r²SCAN run on Sc2PdSi2, slab model of the (100) surface, about 13 Å thick (on the ordered crystal's own axes), with Lu for the outermost Sc finished: work function = 3.41 eV